Computed values

formula & space group & case & method & remark & result \\
\hline
monoclinic zirconium oxide & - & La–Ga complex (LaZr–GaZr), charge -2, atom: O with 1 Ga at 1.89 Å, 1 Zr at 2.06 Å and 1 La at 2.30 Å, 1.9 Å from the defect & PBEsol ΔSCF on r2SCAN geometries & such values missed their lab check & ΔE$_{B}$(O 1s) relative to the same site in the perfect lattice -0.74 eV; O 1s XPS chemical shift vs. the mean of all oxygen sites in the defect-free crystal -0.96 eV \\
amorphous InGaZnO$_{4}$ with a low mass density of 5.24 g cm⁻³ & - & O atom (bonded to 2 In, 1 Ga and 1 Zn; 3.38 Å from the defect) at an O vacancy (charge +2; the missing O was bonded to 1 In, 1 Ga and 1 Zn; nearest metals Ga at 2.4 Å, In at 2.5 Å, Zn at 2.6 Å, Ga at 2.8 Å and Zn at 3.3 Å) & r2SCAN & not checked against measurements; a learned potential made the glass; without the cell's charged background, about 0.2 eV higher per unit of positive charge; with the core hole its sign may differ & initial-state ΔBE(O 1s) vs. the O mean in the defect-free film 0.16 eV; ΔE$_{B}$(O 1s, initial state) with respect to the same site in the defect-free cell 0.20 eV \\
glassy In$_{2}$O$_{3}$ & - & O atom (bonded to 3 In; 2.86 Å from the defect) at interstitial H (charge -1; as H on metal; nearest metals In at 1.8 Å, In at 2.0 Å, In at 3.1 Å, In at 3.2 Å and In at 3.2 Å) & LAK on r2SCAN geometries & such values missed their lab check; a learned potential made the glass; usually not the lowest form at this charge & nuclear quadrupole coupling constant C_Q of ¹⁷O 5.18 MHz \\
α-AlF$_{3}$(01-12), six-coordinated site & - & ligand transfer F* + Zn(CH3)2 → CH3* + ZnF(CH3), which hands CH3 to a top Al atom (originally bonded to 6 F), surface area of 1.92 nm² per cell & RPBE//r2SCAN+rVV10 & not checked against measurements & most strongly bound state energy found, relative to the isolated reactants -0.37 eV; ΔE (most strongly bound state found → separated products) 1.30 eV \\
oxidation of the Ge–Si bond in the SiGe cluster model Ge(SiH$_{3}$)(OH)$_{2}$-SiH$_{3}$ by H$_{2}$O$_{2}$ in aqueous solution & - & no extra waters treated explicitly, 1 molar etchant, oxidation in multiple steps & r2SCAN-D4/SMD//B3LYP-D4 & this method missed its lab check & ΔG(INT3) vs. separated reactants, bond cleaved with no group replacing it, T = 25 °C 40.2 kJ/mol; Gibbs energy of the fourth transition state relative to the separated reactants (Ge-O forms, O-O breaks and H transfer, 25 °C) 55.1 kJ/mol; ΔG(separated reactants → product complex) at 25 °C -443.2 kJ/mol \\
MoO$_{2}$I$_{2}$ adsorbed on the Mo(110) surface precovered with 10.7 × 10^14 CO/cm² & - & in-plane cell area 1.12 nm² & rev-vdW-DF2 & the layer rearranges into a higher form than its reference, and a lower one may exist & Bader charge on the adsorbate (net) -1.18 e; adsorption-induced work function change -0.20 eV; highest-frequency harmonic mode of the adsorbate 537 cm^-1 \\
Mo3Si & Pm-3n & Ti on Si's site & PBEsol on r2SCAN geometries & not checked against measurements & solution energy of Ti relative to bulk Ti and bulk Si 1.42 eV \\
the gas-phase abstraction SiH(N(CH3)2)3 + NH2 → SiH(N(CH2)(CH3))(N(CH3)2)2 + NH3 & - & - & ωB97X-D3(BJ) & - & length of the reacting C–H bond in the first reactant 1.10 Å; Mayer's bond order for the reacting carbon-hydrogen bond in the first-listed reactant 0.95; q$_{Hirshfeld}$(C) at the reaction site in the first reactant -0.06 e \\
amorphous InGaZnO_x (In/Ga/Zn molar ratio 1/2/1) & - & In atom (with a share of the trapped electrons; neighbours O at 2.11, 2.25, 2.40 and 2.42 Å; nearest metal Ga at 2.63 Å; 1.39 Å from the defect) at an O vacancy with one H 3.9 Å away (charge -1; as H on metal; the missing O was bonded to 1 In and 2 Ga; the metals nearest to the vacant site are In at 1.4 Å, Ga at 1.7 Å, Zn at 2.2 Å, Ga at 2.8 Å and Zn at 3.6 Å) & LAK ΔSCF on r2SCAN geometries & not checked against measurements; a learned potential made the glass; metals trap two of the electrons, and in HSE06 such forms are almost never as stable as charge +1; without the cell's charged background, about 0.2 eV higher per unit of positive charge & core-electron binding energy shift ΔCEBE of In 3d from the In mean in the defect-free film 0.16 eV \\
gaseous Si(nPr)(OMe)3 & - & name: trimethoxy(propyl)silane & G0W0@ωB97X-D3(BJ)//ωB97X-D3(BJ) & not checked against measurements & vertical ionization energy from occupied level 20 (counted from the HOMO, degenerate levels as one) 22.2 eV; vertical ionization energy from occupied level 21 (counted from the HOMO, degenerate levels as one) 22.8 eV; vertical ionization energy from occupied level 22 (counted from the HOMO, degenerate levels as one) 24.8 eV; vertical ionization energy from occupied level 23 (counted from the HOMO, degenerate levels as one) 30.9 eV; vertical ionization energy from occupied level 24 (counted from the HOMO, degenerate levels as one) 31.6 eV \\
(0001) surface of β-Si$_{3}$N$_{4}$ terminated by OH (6.0 nm⁻²) and NH (6.0 nm⁻²) & - & etch step (*N)2(*NH)Si(OH) + H2O(g) + H2O(g) → (*N)2Si(OH)2···*NH2 + H2O(g) (H2O adding across the Si-N back bond (to *NH), with a second H2O as the proton's relay), simulation cell of 1.50 nm² & transition-state theory on HSE06-D3(BJ)//r2SCAN+rVV10 with a CCSD(T) cluster correction & r2SCAN+rVV10 missed its lab check on barriers; a higher saddle may lie on the way; the surface is metastable, as it has a lower form & log₁₀ of the surface reaction rate constant k (s⁻¹) from the adsorbed state at 25 °C -39.0; log₁₀ of the surface reaction rate constant k (s⁻¹) from the adsorbed state at 250 °C -17.3; log₁₀ of the surface reaction rate constant k (s⁻¹) from the adsorbed state at 600 °C -5.8 \\
OH-terminated α-cristobalite SiO$_{2}$(101) (4.9 single silanols/nm²) & - & etch step (*O)2(*S)SiF + HF(g) + NH3(g) → (*O)(*S)SiF2 + *OH + NH3(g) (HF breaking the Si-O back bond, with NH3 as the proton's relay; S in place of one of the site's O neighbours), surface area of 1.63 nm² per cell & RPBE//r2SCAN+rVV10 & r2SCAN+rVV10 missed its lab check on barriers; a higher saddle may lie on the way; the product is barely a minimum; the saddle covers only a later part of the step; the saddle covers only part of the step & E$_{a}$,rev (from the adsorbed products) 0.06 eV \\
Ni interstitial in a-In$_{2}$O$_{3}$ & - & charge q = -1, E$_{F}$ − E$_{VBM}$ = E$_{g}$/2, mean of the per-cell minimum-energy sites & r2SCAN+rVV10 on r2SCAN geometries & not checked against measurements; a learned potential made the glass; charge or spin leaves the guest in some cells & E$_{sol}$ (ref. bulk Ni) 0.77 eV; solution energy relative to an isolated Ni atom -4.08 eV \\
Sr- and Ta-codoped o-ZrO$_{2}$ (Pca2₁), Sr at 6.25% and Ta at 12.5% of the cation sublattice & - & zero stress, one Zr$_{26}$Ta$_{4}$Sr$_{2}$O$_{64}$ special quasirandom structure (SQS) & HSE06 & not checked against measurements & theoretical band-gap energy (counting any defect levels) 5.23 eV \\
H interstitial close to the Si(001)/HfSiO$_{4}$ interface & - & a-HfSiO$_{4}$, 0.2 Å from interface 2 (bottom Si(001) face against HfSiO$_{4}$), 1 O neighbours for q = +1, 1 Si neighbours for q = -1 & TASK & one site in one model; its depth differs with its charge; the same calculation in HSE06 missed its lab check & effective correlation energy U_eff at charge state 0 0.24 eV \\
amorphous InGaZnO_x (In/Ga/Zn molar ratio 2/1/1) & - & O atom (bonded to 1 In and 2 Ga; 3.47 Å from the defect) at an O vacancy with one H 3.7 Å away (charge -1; as H on metal; the missing O was bonded to 1 In, 1 Ga and 1 Zn; the metals nearest to the vacant site are In at 2.2 Å, In at 2.6 Å, Ga at 3.3 Å, Zn at 3.6 Å and Ga at 3.8 Å) & r2SCAN & not checked against measurements; a learned potential made the glass; it may ionize in a larger cell; metals trap two of the electrons, and in HSE06 such forms are almost never as stable as charge +1; includes a lasting rearrangement of the glass; without the cell's charged background, about 0.2 eV higher per unit of positive charge; with the core hole its sign may differ & initial-state ΔBE(O 1s) vs. the O mean in the defect-free film 0.31 eV; ΔE$_{B}$(O 1s, initial state) with respect to the same site in the defect-free cell -0.06 eV \\
La interstitial in a-WSi$_{2}$ & - & optimized from starting points in the largest free-volume pockets, avg. over sites & RPBE on r2SCAN geometries & the same calculation in r2SCAN missed its lab check; a learned potential made the glass; other atoms move most in some hops; single hops understate the barrier to diffusion & smallest single-jump activation barrier 1.72 eV; solution energy at the transition state of the lowest-barrier hop (bulk La reference) 1.25 eV \\
the aqueous cleavage of the Si-O bond of SiF3-OSi(OH)F2 (a cluster model of SiO2) by water (helped by H3PO4) & - & 3 further explicit waters, etchant at 1 mol/L, a second alternative to the lowest path found, associative path & r2SCAN-D4/SMD//B3LYP-D4 & this method missed its lab check; rough, as a constrained structure stands in for a saddle & Gibbs free energy barrier at 25 °C (largest rise from the reactants or any preceding minimum) 41.5 kJ/mol \\
uncovered (111) face of copper & - & C atom (bonded to H and C, and to 3 Cu of the surface; one of 2 alike) of intact adsorbed C2H2, θ = 1.14 nm⁻² & RPBE ΔSCF on r2SCAN+rVV10 geometries & - & E$_{B}$(C 1s) (E$_{F}$ = 0, calibrated to one experimental line) 283.64 eV \\
reaction Ir(cyclo[CCH2CH2CHCHCH2CH2CH])(MeCp)* → Ir(MeCp)* + cyclo[CCH2CH2CHCHCH2CH2CH]* on Ir(111) precovered with 5.0 O per nm² & - & in-plane cell area 1.61 nm² & harmonic transition-state theory on RPBE//rev-vdW-DF2 & an adsorbate's ring lies on the surface, and has nearly left its metal; only an estimate, as no saddle converged & 200 °C forward rate constant, log10(k/s⁻¹) -8.5; 300 °C forward rate constant, log10(k/s⁻¹) -4.7; 400 °C forward rate constant, log10(k/s⁻¹) -2.0 \\
zinc(II) selenide & - & In–Al complex (InZn–AlZn), charge 0, atom: In with 4 Se at 2.67 to 3.35 Å, 1 Al at 2.76 Å and 2 Zn at 3.23 Å, part of the defect & PBEsol ΔSCF on r2SCAN geometries & such values missed their lab check, which had only other elements & In 3d BE shift referenced to the indium-on-zinc defect with charge +1 -1.43 eV \\
N diffusion along the coincidence interface of Mo(110) with N-terminated wurtzite AlN(000-1) & - & lattices matched 6:5 by surface cells, in-plane rotation 19.5°, AlN lattice strained to fit by 1.4% and -0.6% & RPBE & the same calculation in r2SCAN missed its lab check; an idealized interface & activation enthalpy of diffusion in the [-111] direction, including any defect formation enthalpy 1.78 eV; activation enthalpy of diffusion in the [1-12] direction, including any defect formation enthalpy 1.84 eV; change in diffusion activation energy from bulk to boundary (direction of lowest activation energy) 1.10 eV; effective boundary activation energy with segregation, Q$_{gb}$ + E$_{seg}$, minus the bulk activation energy (lowest-Q direction) -0.39 eV \\
alpha-Al2O3 & R-3c & interstitial Co, charge 0, spin 1/2, about C1 symmetry, nucleus: O with 4 Al at 1.84 to 1.94 Å, 2.53 Å from the atom with the most spin & HSE06 & this charge is never the stable one & smallest-magnitude principal value of the ¹⁷O hyperfine tensor 42.3 MHz; ¹⁷O HFC principal value A$_{ii}$ (second largest in magnitude) 42.6 MHz; largest-magnitude principal value of the ¹⁷O hyperfine tensor 52.4 MHz; core correction A$_{1c}$ to the ¹⁷O Fermi-contact hyperfine coupling -2.53 MHz \\
migration of interstitial F along the Σ5 (310) symmetric tilt grain boundary about [001] in CsCl-structured RhAl & - & - & PBEsol & not checked against measurements & migration barrier along [001] 0.78 eV; migration barrier along [1-30] 2.79 eV; lowest-direction migration energy relative to bulk 0.29 eV; migration barrier in the easiest direction minus the bulk's, plus the segregation energy -2.75 eV \\
vapor-phase conversion of Al(CH$_{3}$)$_{2}$Cl to Al((CH$_{3}$)$_{3}$CNH)(CH$_{3}$)Cl by protonolysis with (CH$_{3}$)$_{3}$CNH$_{2}$ (byproduct CH$_{4}$) & - & - & PW6B95-D3(BJ)//ωB97X-D3(BJ) & the same calculation in ωB97M-V missed its lab check on activation energies & activation enthalpy ΔH‡ at 298 K for the singlet pathway from isolated reactants 10.4 kJ/mol \\
extra Mg atom in borosilicate glass with four B to 15 Si & - & lowest-energy site per supercell, averaged over supercells & r2SCAN+rVV10 on r2SCAN geometries & not checked against measurements; the glass is a bond-switching model & charge-state transition level (2+/0) referenced to the VBM 3.48 eV \\
wurtzite ZnO & P63mc & S on O's site, in its lowest form at each charge & DD-r2SCAN & not checked against measurements & lowest eigenvalue of the elastic dipole tensor in charge state 0 (positive for lattice expansion) 11.7 eV; P$_{2}$ (q = 0), elastic dipole tensor eigenvalue with P$_{1}$ ≤ P$_{2}$ ≤ P$_{3}$ (positive for expansion) 11.7 eV; largest eigenvalue of the defect force-dipole tensor at charge 0 (positive when the defect expands the lattice) 12.1 eV \\
amorphous In-Zn oxide (In:Zn = 5:1) & - & O atom (bonded to 3 In and 1 Zn; 2.91 Å from the defect) at an O vacancy holding one H (charge +1; as H on metal; the missing O was bonded to 2 In and 1 Zn; nearest metals Zn at 1.9 Å, In at 2.2 Å, In at 2.6 Å, Zn at 2.7 Å and In at 3.3 Å) & r2SCAN & such values missed their lab check; a learned potential made the glass; includes a lasting rearrangement of the glass & nuclear quadrupole coupling constant C_Q of ¹⁷O 4.59 MHz; asymmetry parameter η of the electric field gradient tensor 0.56 \\
silicon & - & Se–Bi complex (SeSi–BiSi), charge 0, spin 1/2, about C3v symmetry, nucleus: Si with 3 Si at 2.33 to 2.34 Å and 1 Se at 2.44 Å, with the most spin, mean of 3 alike & HSE06 & probably depends on the cell's size; the isotropic part lacks core polarization & isotropic HFCC of ²⁹Si -21.2 MHz; ²⁹Si anisotropic hyperfine parameter b (with A∥ = a + 2b) -11.6 MHz \\
aqueous scission of the Si-Si bond in SiF$_{2}$-Si by HF$_{2}$⁻ together with NH$_{4}$⁺ on the edge of a 10-atom silicon cage terminated with H, a cluster model of Si (100) & - & microsolvated by 3 additional H2O, c(preassociated etchant) = 1 mol/L, competing associative path, not the lowest path found & r2SCAN-D4/SMD//B3LYP-D4 & this method missed its lab check; rough, as a constrained structure stands in for a saddle & Gibbs free energy barrier at 25 °C (largest rise from the reactants or any preceding minimum) 40.5 kJ/mol \\
(CH$_{3}$)$_{3}$CNH$_{2}$* → CH$_{3}$C(CH$_{2}$)(CH$_{3}$)NH$_{2}$* + H* step on rhodium(111) carrying 2.5 preadsorbed N,N'-dimethylacetamidinate (Me-amd) ligands per nm² & - & 1.57 nm² cell, Me-amd: N,N'-dimethylacetamidinate & RPBE//rev-vdW-DF2 & the clean surface's cell may differ in width & transition-state energy relative to that on the clean surface, both referenced to the gas phase 1.42 eV \\
loss of one H atom from adsorbed CH$_{3}$C(CH$_{3}$)NC(CH$_{3}$)NCH(CH$_{2}$)CH$_{2}$ to the surface, forming CH$_{3}$C(CH$_{2}$)NC(CH$_{3}$)NCH(CH$_{2}$)CH$_{2}$* and H*, on Al-terminated NiAl(100) & - & - & harmonic transition-state theory on r2SCAN+rVV10//rev-vdW-DF2 & the same calculation in rev-vdW-DF2 missed its lab check on barriers & 200 °C forward rate constant, log10(k/s⁻¹) 0.8; 300 °C forward rate constant, log10(k/s⁻¹) 3.0; 400 °C forward rate constant, log10(k/s⁻¹) 4.6; log10 of the site-normalized backward rate constant in s⁻¹ at unit coverages, 300 °C -1.2 \\